We ran r2SCAN on Co substituting for Si at the 30° Shockley partial in Si [Fd-3m] (Burgers vector 1/6⟨112⟩, line along ⟨110⟩, glide plane (111), core structure: glide set, with its core atoms paired along the line, one defect per 15.4 Å of line) and found that its d$_{NN}$(Co), bulk, q = -1 is 2.25 angstrom, its Löwdin partial charge of Co in the bulk for the -1 charge state is 0.56 e and its local magnetic moment of Co in the bulk host, charge state -1 (Hirshfeld partitioning) is 1.36 μB. We ran r2SCAN on an extra Co atom in organosilicate glass (SiCOH) whose bridges are one-quarter CH$_2$ (in the -1 charge state, mean over the most stable site of each cell) (remark: this method missed its lab check; the glass is a bond-switching model) and found that its d$_{min}$(Co–X), X = any neighbouring atom is 1.60 angstrom. We ran r2SCAN on an excess Co atom in non-crystalline HfAl$_2$O$_5$ (in the +3 charge state, mean over the most stable site of each cell) (remark: this method missed its lab check; a learned potential made the glass) and found that its d$_{min}$(Co–X), X = any neighbouring atom is 1.81 angstrom. We ran r2SCAN on an excess Co atom in non-crystalline Y$_2$O$_3$ (in the +1 charge state, mean over the most stable site of each cell) (remark: this method missed its lab check; a learned potential made the glass) and found that its d$_{min}$(Co–X), X = any neighbouring atom is 1.83 angstrom.